Computed values

PBEsol run on Hf₂GeSiO₈ in No. 35 finished: directionally averaged hole effective mass (harmonic mean) = 2.031 m_e